Simulation summary

optB86b-vdW predicts that ordered W1.5Mo1.5Ni (P4mm, #99) has a density of states within about 0.4 eV of the Fermi energy of 0.867 states/eV per atom.
r2SCAN gives gold replacing silver in wurtz-stannite AgCd2GaS4 (1 out of 4) a substitution energy E_sub of 0.67 eV.
r2SCAN predicts that titanium replacing tin in fluorite-type PtSn2 (1 out of 16) (remark: doubtful) has a substitution energy E_sub of -1.05 eV.
HSE06 gives indium replacing scandium in ScZrS (P4/nmm, #129) (1 out of 8) a substitution energy E_sub of 2.23 eV.
HISS predicts that the (100) surface of Ga2AlNP2 (I-4m2) (3.6 Å film) has a calculated Eg of 2.53 eV.
LDA gives Cu4Zn2Si2Te7Se (P1, #1) (remark: doubtful: the gap is so narrow that the bands may be crossed or inverted) a calculated Eg of 0.03 eV.
optPBE-vdW gives a (100) thin film of CaCuAl (film thickness ~14 Å, plane indexed on the ordered lattice, Pt replacing the outermost Cu atoms) a work function φ of 4.15 eV.
r2SCAN+rVV10 predicts that a neutral germanium-on-silicon antisite defect (site 1 of 5) in Sn2Si5Ge7 (P1, #1) (28-atom cell, chemical potentials of the pure elements) has a formation enthalpy of -0.03 eV.
r2SCAN predicts that Fe2CoNi5 (Pbam, #55) has a density of states within about 0.4 eV of the Fermi energy of 0.536 states/eV per atom, a spin polarisation in the vicinity of the Fermi level of -49.60 % and a max. atomic spin moment ms of 3.133 μ_B.
r2SCAN gives V2MoMn (Fm-3m, #225) a density of states within about 0.2 eV of the Fermi energy of 0.612 states/eV per atom, an average Fermi velocity of 4.945 10⁵ m/s, a shear modulus (VRH average) of 102.1 GPa, an E_Hill of 268.8 GPa, a stiffness matrix element C11 of 451.7 GPa and a stiffness matrix element C12 of 139.2 GPa.
r2SCAN gives a neutral zinc vacancy defect in TaRhCoZn (F-43m, #216) (32 atoms per supercell) an average outward movement of the atoms coordinating the defect site of -0.037 Å and a maximum change in position of a host atom of 0.050 Å.
HSE06 gives the (10-10) face of Ti6GeSi2 (P-62m, #189) (5.9 Å thick) a calculated Eg of 0.00 eV.
r2SCAN+rVV10 predicts that a sheet of HfVS2TeSe has a calculated Eg of 0.00 eV.
PBEsol predicts that La2Ag4InGa3 (P-4m2, #115) has a density of states within about 0.4 eV of the Fermi energy of 0.592 states/eV per atom.
r2SCAN+SOC predicts that HfPt2Cu (I4/mmm, #139) has a density of states within about 0.2 eV of the Fermi energy of 0.354 states/eV per atom and an average Fermi velocity of 5.960 10⁵ m/s.
r2SCAN+D4 gives the (11-20) surface of Ag3Cu (P-6m2) (7.0 Å film) a calculated Eg of 0.00 eV.
HSE06 gives the (100) face of Cs2SCl4Br2 (I4/mmm, #139) (11.1 Å thick) an E_surf of 0.09 J/m2.
PBEsol predicts that the (001) face of LaZnAl (C2/m, #12) (10.9 Å thick) has a work function φ of 2.72 eV.
PBEsol predicts that TiCrC (R3m, #160) has an E_f of -0.40 eV atom⁻¹.
GW (G₀W₀@r2SCAN) predicts that Ba substituting for Mg (6-fold site) in Mg3Nb6O11 (P-3m1) (1 in 6) has a calculated largest energy gap near the Fermi level of 1.395 eV and a calculated HOMO-LUMO gap of 1.395 eV.
optB88-vdW predicts that Ta3Si (I-4, #82) has a density of states within about 0.4 eV of the Fermi energy of 0.672 states/eV per atom.
r2SCAN gives nickel replacing silicon in dizirconium silicide (Zr2Si) (I4/mcm, #140) (1 out of 8) a substitution energy E_sub of 2.08 eV.
TM predicts that a neutral oxygen vacancy defect (site 1 of 4) in RbLiCd3O4 (Cm, #8) (27-atom cell, chemical potentials of the pure elements) (remark: doubtful: it includes the strain energy of another functional's geometry) has a formation enthalpy of 2.94 eV.
r2SCAN predicts that the (110) face of PdNi3B2 (Fmm2, #42) (7.5 Å thick) (remark: doubtful: the cells may differ in a second way, such as a distortion that only some of them made, so their differences needn't come from the stated change) has a density of states within about 0.2 eV of the Fermi energy of 0.557 states/eV per atom.